Within r²SCAN on HSE06 geometries, Os on Ga's site in zinc-blende GaP [F-43m] (charge 0, spin 1/2, about C3v symmetry) is found to have a net spin magnetization summed over all Ga sites of 0.20 electrons, a net spin magnetization summed over all Os sites of 0.44 electrons and a net spin magnetization summed over all P sites of 0.36 electrons.

The Nb-Ga pair (Nb_Zr–Ga_Zr) in monoclinic ZrO2 (defect charge -1, electron spin 1/2, point symmetry ~C1) was studied in r²SCAN on HSE06 geometries, where its net spin magnetization summed over all Ga sites equals 0.01 electrons, its net spin magnetization summed over all Nb sites equals 0.73 electrons, its net spin magnetization summed over all O sites equals 0.19 electrons and its net spin magnetization summed over all Zr sites equals 0.08 electrons.

The Zn-N pair (Zn_Ga–N_O) in β-Ga2O3 (charge +2, spin 1, on the Ga site with 4 O at a mean 1.84 Å and the O site with 3 Ga at a mean 1.91 Å, about C1 symmetry) was studied in PBEsol on HSE06 geometries (remark: the ground state is unsure), where its net spin magnetization summed over all Ga sites equals 0.07 electrons, its net spin magnetization summed over all N sites equals 1.21 electrons, its net spin magnetization summed over all O sites equals 0.67 electrons and its net spin magnetization summed over all Zn sites equals 0.06 electrons.

Within DD-PBE0 on HSE06 geometries, the W-Ga pair (W_Hf–Ga_Hf) in HfZrO4 [Pc, #7] (polar orthorhombic phase, alternating Hf/Zr (001) layers, charge state 0, S = 1/2, approximately C1 symmetry) is found to have a net spin magnetization summed over all Ga sites of 0.00 electrons, a net spin magnetization summed over all Hf sites of 0.01 electrons, a net spin magnetization summed over all O sites of 0.21 electrons, a net spin magnetization summed over all W sites of 0.74 electrons and a net spin magnetization summed over all Zr sites of 0.04 electrons.